SiC (space group P6_3mc, hexagonal), phosphorus occupying the carbon site at a single Shockley fault with (3,1) stacking on the (0001) plane, 4H structure, Zhdanov symbol written toward the silicon face, +1 charge state, energy zero at its cubic site in the bulk on the lower-energy side of the polar stacking fault | PBEsol on rescaled r2SCAN geometries (VASP) (remark: not checked against measurements; uncertain by about 0.005 eV from the potential step across the fault) | site energy (0.9 Å from the fault's middle towards the cation face, in cubic stacking) 0.096 eV | site energy (1.6 Å from the fault's middle towards the anion face, in cubic stacking) 0.014 eV
bare W(110), reaction Hf(NMe2)4 → Hf(NMe2)3* + NMe2* (Hf(NMe2)4 = tetrakis(dimethylamido)hafnium) at a full inhibitor layer of HCOOH (bound by HCOOH → CHO2* + ½ H2; 7.4 per nm²), less one molecule per cell,, 1.48 nm² cell | rev-vdW-DF2//r2SCAN+rVV10 (remark: not checked against measurements; the inhibitors move aside, over an unknown barrier) | transition-state energy (relative to the separated reactants) 1.05 eV | activation barrier (from the adsorbed state) 1.78 eV | shift of the transition-state energy by the inhibitor (inhibited less uninhibited surface, each at its best site) 4.05 eV | reaction energy (from the separated reactants to the adsorbed products) 0.14 eV
N-adsorbed Mo(100) (θ = 1.3 N/nm², initially adsorbate-free surface), 0.79 nm^2 surface supercell | RPBE//r2SCAN+rVV10 (remark: r2SCAN+rVV10 missed its lab check on level shifts; r2SCAN+rVV10's magnetism here may be an artefact) | work function 3.72 eV | change in work function from the unmodified surface -0.18 eV
amorphous In-Ga-Zn-O (In:Ga:Zn = 1:3:6), In atom (bonded to 5 O; 3.98 Å from the defect) at an O vacancy (charge +2; the missing O was bonded to 4 Zn; nearest metals Zn at 2.2 Å, Zn at 2.3 Å, Zn at 2.5 Å, Zn at 2.6 Å and Zn at 2.7 Å) | HSE06 on r2SCAN geometries (remark: such values missed their lab check, which had only other elements; a learned potential made the glass) | quadrupole coupling C_Q of ¹¹⁵In -284 MHz
initially bare Ge(100), with buckled dimers (p(2×2)), after adsorbing 1.6 Cl per nm², 1.28 nm² cell | r2SCAN+rVV10 (remark: from a provisional projection) | mean Cl-Ge ICOHP (added Cl bonded to 1 Ge) -6.15 eV | mean Cl-Ge bond order ICOBI (added Cl bonded to 1 Ge) 0.87
a free-standing (011) film of 7 cation layers cut from non-polar orthorhombic (Pbcn) ZrO2, indexed on a 5.0 × 5.6 × 5.2 Å cell, bare | r2SCAN+rVV10 (remark: not checked against measurements; the Pbcn crystal isn't quite a minimum; the film left that phase as it relaxed, and what it became depends on the search) | excess energy per surface area (mean of both faces, relative to the crystal) 1.802 J/m² | energy relative to the bulk monoclinic (P21/c) phase 760.0 meV per cation | magnitude of the difference between its faces' vacuum levels 0.00 eV
Ta(NH2)F2* dissociation to Ta(NH2)F* + F* over ε-TaN(10-11) with N termination | r2SCAN+rVV10//rev-vdW-DF2 (remark: the same calculation in rev-vdW-DF2 missed its lab check) | activation barrier from the adsorbed reactant 0.47 eV
single Mo adatom on a 1-ML pseudomorphic Nb overlayer on Ta(110) | r2SCAN+rVV10 (remark: not checked against measurements; the added element's arrangement is assumed) | hopping diffusion barrier in the easiest direction 0.423 eV
the reaction CH3CH(CH3)N* → CH3C(CH3)N* + H* on Si-terminated NiSi2(111) | harmonic transition-state theory on r2SCAN+rVV10//rev-vdW-DF2 (remark: the same calculation in rev-vdW-DF2 missed its lab check on barriers) | log10 of the forward rate constant in s⁻¹ (200 °C) 10.6 | log10 of the forward rate constant in s⁻¹ (300 °C) 11.1 | log10 of the forward rate constant in s⁻¹ (400 °C) 11.5 | log10 of the backward rate constant in s⁻¹ (300 °C, per site at unit coverages) 3.3
aqueous cleavage of the Si-O bond of Si(CH(CH3)2)(OH)2-OSiH3 (a cluster model of a low-k film or a silane's monolayer) by F⁻, 3 additional explicit H₂O, etchant at 1 mol L⁻¹, associative reaction path | r2SCAN-D4/SMD//B3LYP-D4 (remark: this method missed its lab check) | Gibbs energy of the reactant complex relative to the separated reactants (25 °C) 11.5 kJ/mol | Gibbs energy of the first transition state relative to the separated reactants (Si-F forms, 25 °C) 49.7 kJ/mol | Gibbs energy of the intermediate relative to the separated reactants (adduct, 25 °C) 45.8 kJ/mol | Gibbs energy of the second transition state relative to the separated reactants (Si-O breaks, 25 °C) 63.7 kJ/mol | Gibbs energy of the product complex relative to the separated reactants (25 °C) 22.3 kJ/mol
W5Si3 (space group I4/mcm, tetragonal), O_i center | RPBE + defect scattering theory (remark: not checked against measurements; spin-orbit coupling would change it) | residual resistivity in the dilute limit (averaged over directions) 25.9 μΩ cm per at.%
a-InGaZnO (In:Ga:Zn = 5:1:6) with one O atom replaced by N, at an O site originally bonded to Zn at 1.97 Å, In at 2.05 Å, In at 2.12 Å, Zn at 2.33 Å, Fermi level at the conduction band minimum, against ½N2 and ½O2 | HSE06 (relaxed in HSE06) (remark: a learned potential made the glass; not checked against measurements, and a related check on crystals missed; one site in one model) | formation energy (charge +1) 5.20 eV | formation energy (charge 0) 4.58 eV | formation energy (charge -1) 3.87 eV